First-principles data

Er2MgIr3 (102) surface [No. 123] | DFT (r2SCAN) | work function: 3.65 eV
TmNi2RuBe2 (131) surface [No. 65], spin-unpolarized | DFT (r2SCAN) | work function: 4.21 eV
ZrTi2W2AlC4 (10-12) surface [No. 194] | DFT (r2SCAN) | work function: 3.91 eV
Zr3P (510) surface [No. 86] | DFT (r2SCAN) | work function: 3.40 eV
CoNi (100) surface [No. 51] | DFT (r2SCAN) | work function: 5.02 eV
T2-Ta5SiB2 (001) surface | DFT (r2SCAN) | work function: 4.57 eV
Sc3P (010) surface [No. 63] | DFT (PBEsol) | work function: 3.68 eV
HfNi4Be2Si2 (001) surface [No. 123], spin-unpolarized | DFT (r2SCAN) | work function: 3.75 eV
V4N [P3121], (02-23) surface | DFT (r2SCAN) | work function: 4.33 eV
YMgIr (10-10) surface [No. 189] | DFT (r2SCAN) | work function: 3.05 eV
Ti6IrGa (211) surface [No. 200] | DFT (PBEsol) | work function: 3.86 eV
ErTaIr6 (113) surface [No. 123] | DFT (r2SCAN) | work function: 4.48 eV
ErHf2Os3 (103) surface [No. 123] | DFT (r2SCAN) | work function: 4.33 eV
Ti2Ir5Ga (201) surface [No. 123] | DFT (r2SCAN) | work function: 5.04 eV
Ta5Ga2N [I4/mmm], (110) surface | DFT (r2SCAN) | work function: 3.85 eV
Tc4N (11-1) surface [No. 10] | DFT (r2SCAN) | work function: 4.64 eV
CaErIr2 (102) surface [No. 123] | DFT (r2SCAN) | work function: 3.39 eV
Ti3P (101) surface [No. 86] | DFT (r2SCAN) | work function: 3.70 eV
NbW9 [P2/m], (101) surface | DFT (r2SCAN) | work function: 4.34 eV
Ir2GaAl (103) surface [No. 123] | DFT (PBEsol) | work function: 4.84 eV
Zr6In2N (111) surface [No. 225] | DFT (r2SCAN) | work function: 4.01 eV
CsCl-type MgPd (111) surface [No. 221] | DFT (r2SCAN) | work function: 4.01 eV
Zr3Re3OsBe2 (110) surface [No. 95] | DFT (r2SCAN) | work function: 3.76 eV
NiTi2Te4 (103) surface [No. 12] | DFT (r2SCAN) | work function: 4.70 eV
Ta4Ni4B3 (11-20) surface [No. 187], spin-unpolarized | DFT (r2SCAN) | work function: 4.40 eV
Ti4Ga2N (110) surface [No. 123] | DFT (r2SCAN) | work function: 3.92 eV
Ta4Ga2N (102) surface [No. 123] | DFT (r2SCAN) | work function: 3.89 eV
Mn2Ga5 (210) surface [No. 127] | DFT (r2SCAN) | work function: 4.40 eV
TaW4 (101) surface [No. 12] | DFT (r2SCAN) | work function: 4.36 eV
Sc6Tl2O [Fm-3m], (111) surface | DFT (r2SCAN) | work function: 3.82 eV
TaCoSi [Pnma], (101) surface, no spin | DFT (PBEsol) | work function: 4.27 eV
Co3Ni5 [P2/m], (21-1) surface | DFT (r2SCAN) | work function: 4.96 eV